Q: What does HSE06 give for chlorine atom replacing sulfur in a free-standing 1T-ZrS2 monolayer?
A: The stable charge state at midgap Fermi level is 1 e, the maximum stable defect charge q_max is 1 e and the lower limit of the stable charge-state range is 0.00 e.

Q: What does HSE06 give for Co substituting for Mo in free-standing monolayer 2H-MoTe2?
A: The stable charge state at midgap Fermi level is 0.00 e, the maximum stable defect charge q_max is 1 e and the lower limit of the stable charge-state range is -1 e.